DFT results

perovskite CaHfS3 was studied in DFT-r2SCAN, where its bulk modulus B_0 equals 78 GPa.

the barium strontium lanthanum telluride Ba2Sr3LaTe6 in C2/m, No. 12 was studied in r²SCAN+rVV10, where its bulk modulus B_0 equals 38 GPa.

Y3Mg3Rh2Ag intermetallic in P-62m, No. 189 was studied in DFT-r2SCAN, where its bulk modulus B_0 equals 77 GPa.

beta-LiUO2(AsO4) in P-1 was studied in DFT-r2SCAN, where its bulk modulus B_0 equals 49 GPa.